[DFT (r2SCAN)] RuIr3O8 [Immm]: density = 10.55 g/cm³, energy above competing phases = -1 meV/atom, cohesive energy = 5.22 eV/atom, states at Fermi level = 0.42 per eV per atom
[DFT (r2SCAN)] Sr₂CaGe₂N₂ [P2₁/m]: phonon-limited resistivity at 300 K along the best direction in r2SCAN = 11.01 μΩ cm, ratio of the highest to the lowest resistivity by direction in r2SCAN = 68.98, phonon-limited resistivity at 77 K by Ziman's formula in r2SCAN = 4.14 μΩ cm, rise of the phonon-limited resistivity with temperature at 300 K in r2SCAN = 0.401 % per K, Drude lifetime of the electrons at 300 K in r2SCAN = 27.4 fs, plasma energy in r2SCAN = 2.37 eV
[r2SCAN+rVV10] CaCuSF [P4/nmm]: density = 4.34 g/cm³, energy above competing phases = -5 meV/atom, cohesive energy = 4.90 eV/atom
[DFT (r2SCAN)] ZrInSn [Cmcm]: volume = 23 Å³ per atom
[DFT (r2SCAN)] Ru2Ge3 [P-4c2]: electronic permittivity = 23.10, lowest optical vibration at Γ = -17 cm⁻¹, highest vibration at Γ, with the longitudinal shift = 351 cm⁻¹
[r2SCAN+U] Cu3SiO5 [C2/m], temperature: 300: share of the heat-carrying phonons' scattering that is by four-phonon collisions at 300 K by the Boltzmann equation in r2SCAN+U = 14.7 %, free path beyond which half of the heat is carried at 300 K by the Boltzmann equation in r2SCAN+U = 42.6 nm
[DFT (r2SCAN)] RhTiSbO6 [P312]: density = 6.43 g/cm³, energy above competing phases = 29 meV/atom, cohesive energy = 5.23 eV/atom
[rev-vdW-DF2] Ho₂CCl₂ [P3̄m1] (remark: 4f moments left out): magnetic moment = 0.0 μB per atom
[DFT (r2SCAN)] Ca₂AlPN₄ [P2₁/m]: lattice thermal conductivity in its best direction at 300 K by the Boltzmann equation in r2SCAN = 16.70 W/(m K)
[DFT (r2SCAN)] Ba₄Zn₃Ga₅ [P6̄m2]: bulk modulus = 39 GPa
[hybrid DFT (HSE06)] Sc₃Ga₅O₁₂ [Ia3̄d]: theoretical least direct gap = 5.45 eV, theoretical band gap with spin-orbit coupling = 5.44 eV
[DD-r2SCANH] c-BN: theoretical band gap = 6.7 eV; vs lab value: band gap = 6.4 eV (zincblende, 300 K)